With LAK on r2SCAN geometries, we obtain for an O atom (bonded to 1 In, 1 Ga and 1 Zn; to 1 In, 1 Ga and 2 Zn without the defect; 2.23 Å from the defect) at an O vacancy (charge 0; the missing O was bonded to 1 In, 2 Ga and 1 Zn; nearest metals Ga at 1.7 Å, Zn at 1.8 Å, In at 2.4 Å, Ga at 2.5 Å and Ga at 3.4 Å) in amorphous InGaZnO4 with a low mass density of 5.53 g cm⁻³ (remark: such values missed their lab check; a learned potential made the glass) a quadrupole coupling C_Q of ¹⁷O of 4.75 MHz.
Calculations on an O atom (bonded to 2 In and 2 Zn at 1.92 to 2.43 Å) in amorphous 10:1:1 indium-gallium-zinc oxide (pristine, quenched model 2) with LAK on r2SCAN geometries (remark: such values missed their lab check; a learned potential made the glass) yield a quadrupole coupling C_Q of ¹⁷O of 2.73 MHz.
With r2SCAN with semicore states, we obtain for an O atom (bonded to 2 In and 2 Zn at 1.96 to 2.18 Å) in In-Zn-O in the amorphous phase (In:Zn at. ratio 1:3) (pristine, quenched model 4) (remark: such values missed their lab check; a learned potential made the glass) a quadrupole coupling C_Q of ¹⁷O of -2.88 MHz.
Calculations on an O atom (bonded to 1 In and 3 Zn at 1.97 to 2.14 Å) in amorphous 4:2:3 indium-gallium-zinc oxide (pristine, quenched model 6) with r2SCAN with semicore states (remark: such values missed their lab check; a learned potential made the glass) yield a quadrupole coupling C_Q of ¹⁷O of 2.52 MHz.
With r²SCAN, we obtain for an O atom (bonded to 3 In and 1 Zn; 2.66 Å from the defect) at an O vacancy (charge +2; the missing O was bonded to 2 In and 2 Zn; nearest metals In at 2.4 Å, Zn at 2.5 Å, Zn at 2.5 Å, In at 2.7 Å and Zn at 3.0 Å) in amorphous 5:1:3 indium-gallium-zinc oxide (remark: such values missed their lab check; a learned potential made the glass) a quadrupole coupling C_Q of ¹⁷O of -2.64 MHz and a field-gradient asymmetry η of 0.72.
With LAK on r2SCAN geometries, we obtain for an O atom (bonded to 4 In; 3.58 Å from the defect) at interstitial H (charge -1; as a hydroxyl; nearest metals In at 2.9 Å, In at 2.9 Å, In at 2.9 Å, In at 3.0 Å and In at 3.0 Å) in In2O3 (amorphous) (remark: such values missed their lab check; a learned potential made the glass; it may ionize in a larger cell; metals trap two of the electrons, and in HSE06 such forms are almost never as stable as charge +1; includes a lasting rearrangement of the glass) a quadrupole coupling C_Q of ¹⁷O of 1.77 MHz.
With LAK on r2SCAN geometries, we obtain for an O atom (bonded to 2 In and 2 Ga; 2.58 Å from the defect) at interstitial H (charge -1; as H on metal; nearest metals In at 1.8 Å, Ga at 1.8 Å, Zn at 2.8 Å, Ga at 3.0 Å and In at 3.1 Å) in amorphous 2:3:1 indium-gallium-zinc oxide (remark: such values missed their lab check; a learned potential made the glass; usually not the lowest form at this charge) a quadrupole coupling C_Q of ¹⁷O of 4.47 MHz.
Calculations on an O atom (bonded to 2 Ga and 1 Zn; 2.98 Å from the defect) at an O vacancy (charge 0; the missing O was bonded to 1 In, 2 Ga and 1 Zn; nearest metals Ga at 1.6 Å, Ga at 1.7 Å, Zn at 1.8 Å, In at 2.8 Å and Ga at 3.2 Å) in amorphous 1:3:6 indium-gallium-zinc oxide with LAK on r2SCAN geometries (remark: such values missed their lab check; a learned potential made the glass) yield a quadrupole coupling C_Q of ¹⁷O of 4.51 MHz.
Calculations on an O atom (bonded to 3 In and 1 Zn at 1.99 to 2.25 Å) in amorphous 3:1:2 indium-gallium-zinc oxide (pristine, quenched model 5) with HSE06 on r2SCAN geometries (remark: such values missed their lab check; a learned potential made the glass) yield a quadrupole coupling C_Q of ¹⁷O of 1.97 MHz.
Calculations on an O atom (neighbours Zn at 1.95 Å (which has 4 O), In at 2.03 Å (6 O), In at 2.06 Å (5 O); 2.58 Å from the defect) at interstitial H (charge -1; as H on metal; nearest metals Ga at 1.6 Å, In at 2.1 Å, Ga at 2.9 Å, Ga at 3.3 Å and Ga at 3.7 Å) in amorphous In-Ga-Zn oxide (In:Ga:Zn = 2:1:1) with HSE06 on r2SCAN geometries (remark: such values missed their lab check; a learned potential made the glass; usually not the lowest form at this charge; includes a lasting rearrangement of the glass) yield a quadrupole coupling C_Q of ¹⁷O of 5.47 MHz and a field-gradient asymmetry η of 0.50.
With r²SCAN, we obtain for an O atom (bonded to 2 In and 1 Ga at 1.83 to 2.21 Å) in amorphous 2:2:1 indium-gallium-zinc oxide (pristine, quenched model 2) (remark: such values missed their lab check; a learned potential made the glass) a quadrupole coupling C_Q of ¹⁷O of 5.38 MHz and a field-gradient asymmetry η of 0.52.
Calculations on an O atom (bonded to 3 Ga; 3.73 Å from the defect) at interstitial H (charge +1; as a hydroxyl; nearest metals Ga at 2.3 Å, Ga at 2.4 Å, Ga at 2.4 Å, Ga at 2.8 Å and Ga at 3.0 Å) in Ga2O3 (amorphous) with r²SCAN (remark: such values missed their lab check; a learned potential made the glass) yield a quadrupole coupling C_Q of ¹⁷O of 4.04 MHz and a field-gradient asymmetry η of 0.71.